Compound; Space group; Method; Result
Cs2Ag2TiSe4; C222; r2SCAN+rVV10; "quadrupole coupling size (Ti) 7.77 MHz; highest NQR line (Ti) 1.66 MHz; field gradient Vzz (Se) 9.16 ×10²¹ V/m²; field gradient's asymmetry (Se) 0.72"
C₅H₅NO₃SZn; P2₁/c, No. 14; r2SCAN+rVV10; "quadrupole coupling size (Zn) 7.92 MHz; highest NQR line (Zn) 2.30 MHz; field gradient Vzz (S) -21.2 ×10²¹ V/m²; field gradient's asymmetry (S) 0.02; quadrupole coupling size (S) 35.6 MHz; highest NQR line (S) 17.8 MHz"
Hg4TeSe2S; I-42m; r2SCAN+rVV10; "quadrupole coupling size (S) 3.30 MHz; highest NQR line (S) 1.65 MHz"
ScCm₂NbO₇; Imma, No. 74; DFT (r2SCAN); "quadrupole coupling size (Nb) 92.9 MHz; highest NQR line (Nb) 15.4 MHz"